DFT results

ωB97X-D3(BJ) run on gaseous NI2, name: nitrogen diiodide finished: center–ligand internuclear distance R(N–I) = 2.008 Å, I–N–I interatomic angle = 113 °